DFT results

Crystal & Space group & System & Method & Result \\
\hline
CdGd3O & R-3m & -3% uniaxial strain along [0001] & HSE06 & density of states within about 0.4 eV of the Fermi level 0.475 states/eV per atom; largest spin moment on one atom 7.077 μB \\
BCoNi & Aem2 & - & PBEsol & density of states within about 0.4 eV of the Fermi level 1.005 states/eV per atom; spin polarisation near the Fermi level -24.92 %; largest spin moment on one atom 0.618 μB \\
Al₆CoPtRu₄ & P4/mmm & - & SCAN & density of states within about 0.4 eV of the Fermi level 0.551 states/eV per atom \\
As₂SSc₃ & P6₃/mmc & - & WC & density of states within about 0.4 eV of the Fermi level 0.344 states/eV per atom \\